DFT results

Compound & System & Theory & Remark & Result \\
\hline
amorphous SiO2 with 4.1 OH per nm² & band of the symmetric C-H stretch of CH3 bonded to N (2 modes per cell) at the reacting site before the step O-H* + (O)2Hf(NEtMe)2* → (O)3Hf(NEtMe)* + HNEtMe (earlier: Hf(NEtMe)4 binds at O-H and loses NEtMe as HNEtMe, then the grafted group loses NEtMe as HNEtMe to another O-H), 1.5 nm² cell & GGA-PBEsol & one small patch, and a learned potential made the glass & mean length of the stretching bonds 1.110 Å \\
bare Rh(111) & band of the symmetric Rh-C stretch of CH2 bonded to C and two Rh (mixed with the skeletal bend at CH2 bonded to C and two Rh; skeletal bend at Rh bonded to C and 9 Rh; one mode per cell) at the reacting site before the step Et* + H* → C2H6 (earlier: C2H6 dissociates at a bond to H), 1.0 nm² cell & rev-vdW-DF2 & - & mean length of the stretching bonds 2.144 Å \\
β-Si₃N₄(0001) (NH₂: 6.0 nm⁻², NH: 6.0 nm⁻²) & band of the C-H stretch of CH2 bonded to C and N (the higher in wavenumber of 2 such; one mode per cell) at the reacting site before the step N-Hf(NH2)(NEtMe)2* + NH3 → N-Hf(NH2)2(NEtMe)* + HNEtMe (earlier: Hf(NEtMe)4 binds at N-H and loses NEtMe as HNEtMe, then NH3 replaces the grafted group's NEtMe with NH2, releasing HNEtMe), 1.5 nm² surface cell & rev-vdW-DF2 & - & mean length of the stretching bonds 1.105 Å \\
hydroxylated monoclinic HfO2(-111), with 2.3 terminal OH and 2.3 bridging OH per nm² & band of the symmetric C-F stretch of CF bonded to C and two F (mixed with the skeletal bend at C bonded to C and two O; C-C stretch of C bonded to C and two O; one mode per cell) at the reacting site after the step OH* + CF3COOH → O2CCF3* + H2O, 1.3 nm² cell & rev-vdW-DF2 & the product may have lower forms & mean length of the stretching bonds 1.352 Å \\
(OH + H)/GaAs(110) at full coverage (one OH atop each surface Ga, one H atop each surface As) & band of the symmetric Si-C stretch of CH3 bonded to Si (one mode per cell) at the reacting site after the step O-H* + SiMe3(NMe2) → O-SiMe3* + HNMe2, 1.4 nm² surface cell & GGA-PBEsol & the product may have lower forms & mean length of the stretching bonds 1.875 Å \\
clean (110) surface of molybdenum & band of the C-C stretch of CH3 bonded to C (one mode per cell) at the reacting site before the step Et* → CH2=CH2* + H* (earlier: Et is adsorbed alone), 1.1 nm² surface cell & GGA-PBEsol & - & mean length of the stretching bonds 1.510 Å \\
(NH₂ + H)/GaN(101̄0) at full coverage (one NH₂ atop each surface Ga, one H atop each surface N) & band of the antisymmetric N-H stretch of weakly hydrogen-bonded NH2 bonded to Ga and Hf (one mode per cell) at the reacting site after the step N-H* + HfCl4 → N-HfCl3* + HCl, 1.0 nm² surface cell & r2SCAN+rVV10 & the product may have lower forms & mean length of the stretching bonds 1.021 Å; Cartesian force constant between the bond's two atoms (along the bond) 39.1 eV/Å²; hydrogen-bond length from H to N 2.54 Å \\
amorphous InGaZnO4 with 6.9 OH per nm² & band of the O-H stretch of hydrogen-bonded OH bonded to Ga and In (the higher in wavenumber of 2 such; one mode per cell) at the reacting site before the step O-H* + O-WF5* → (O)2WF4* + HF (earlier: WF6 binds at O-H and loses F as HF), 1.2 nm² cell & r2SCAN+rVV10 & one small patch, and a learned potential made the glass & mean length of the stretching bonds 0.972 Å; Cartesian force constant between the bond's two atoms (along the bond) 45.5 eV/Å²; hydrogen-bond length from H to F 1.98 Å \\
clean (111) surface of iridium & band of the antisymmetric C-H stretch of CH3 bonded to Ir (2 modes per cell) at the reacting site after the step SiMe3* → SiMe2* + Me* (earlier: SiMe3(NMe2) dissociates at its bond to NMe2), 1.0 nm² surface cell & GGA-PBEsol & the product may have lower forms & mean length of the stretching bonds 1.102 Å \\
clean (110) surface of tungsten & band of the symmetric W-O stretch of O bonded to C and two W (mixed with the Mo-C stretch of C bonded to Mo and O; 2 modes per cell) at the reacting site after the step Mo(CO)6 → Mo(CO)5* + CO*, 1.1 nm² surface cell & rev-vdW-DF2 & the product may have lower forms & mean length of the stretching bonds 2.137 Å \\
otherwise clean Si(001)-2×1 & band of the Si-H stretch of SiH bonded to two Ge and Si (one mode per cell) at the reacting site after the step SiH2* → SiH* + H* (bridging neighbouring atoms of two dimers in one row (Ge and Ge)), 2.4 nm² cell & rev-vdW-DF2 & the product may have lower forms & mean length of the stretching bonds 1.522 Å \\
O/Ru(0001) at θ = 1/4 ML, hcp hollow sites, (2×2) & band of the Ru-C stretch of CH bonded to two C and Ru (mixed with the antisymmetric Ru-C stretch of C bonded to two C and three Ru; one mode per cell) at the reacting site after the step RuCp2 → C10H9Ru* + H* (RuCp2 dissociates at a C-H bond of a ring), 1.0 nm² surface cell & GGA-PBEsol & the product may have lower forms & mean length of the stretching bonds 2.168 Å \\
bare C-type (bixbyite) In₂O₃(111) & band of the Hf-O stretch of O bonded to Hf and two In (one mode per cell) at the reacting site after the step HfCl4 → HfCl3* + Cl*, 1.8 nm² surface cell & r2SCAN+rVV10 & the product may have lower forms & mean length of the stretching bonds 1.990 Å; Cartesian force constant between the bond's two atoms (along the bond) 13.7 eV/Å²; share of the named motion in the band 74 % \\
OH-terminated α-Al₂O₃(0001) with 15.3 bridging OH nm⁻² & band of the O-H stretch of weakly hydrogen-bonded OH bonded to two Al and Mo (one mode per cell) at the reacting site before the step O-H* + (O)2MoF4* → (O)3MoF3* + HF (earlier: MoF6 binds at O-H and loses F as HF, then the grafted group loses F as HF to another O-H), 1.4 nm² surface cell & GGA-PBEsol & - & mean length of the stretching bonds 0.976 Å \\
hydroxylated monoclinic ZrO2(001), with 7.5 bridging OH per nm² & band of the O-H stretch of OH bonded to Mo and two Zr (one mode per cell) at the reacting site after the step O-H* + MoO2Cl2 → O-MoO2Cl* + HCl, 1.1 nm² cell & GGA-PBEsol & the product may have lower forms & mean length of the stretching bonds 0.976 Å \\
4H-SiC(0001) slab with one OH adsorbed on every first-layer Si atom & band of the O-H stretch of hydrogen-bonded OH bonded to Si (9 modes per cell) at the reacting site before the step O-H* + MoO2Cl2 → O-MoO2Cl* + HCl, 1.0 nm² surface cell & GGA-PBEsol & an idealized termination & mean length of the stretching bonds 0.986 Å \\
clean (111) surface of aluminum & band of the symmetric C-H stretch of CH3 bonded to Si (2 modes per cell) at the reacting site after the step SiMe3* → SiMe2* + Me* (earlier: SiMe3(NMe2) dissociates at its bond to NMe2), 1.1 nm² surface cell & rev-vdW-DF2 & the product may have lower forms & mean length of the stretching bonds 1.105 Å \\
dimerized 2×1 (100) surface of Si₀.₅Ge₀.₅ with one hydrogen atom chemisorbed on each dimer atom & band of the N-C stretch of CH2 bonded to C and N (mixed with the C-C stretch of CH3 bonded to C; the lower in wavenumber of 2 such; one mode per cell) at the reacting site after the step Si-H* + Hf(NEtMe)4 → Si-Hf(NEtMe)3* + HNEtMe, 1.2 nm² surface cell & GGA-PBEsol & one random arrangement of the alloy; the product may have lower forms & mean length of the stretching bonds 1.454 Å \\